First-principles data

r²SCAN+rVV10 predicts that a surface Ga atom (bonded to 3 O, and to C of the adsorbate; 2.0 Å below the adsorbate-free surface's top heavy atom) beside reacted AlEt3 (split into C4H10Al (on O) and C2H5 (on Ga)) on amorphous InGaZnO4 with 6.9 OH per nm² (coverage 0.86 per nm²) (remark: one small patch, and a learned potential made the glass; the surface is metastable, as it has a lower form; other products may be lower) has a smallest bond length d(Ga–O) of 1.86 angstrom, a distance from Ga to its farthest bonded O neighbor of 1.92 angstrom and a Ga–C bond length to the adsorbate of 1.97 angstrom.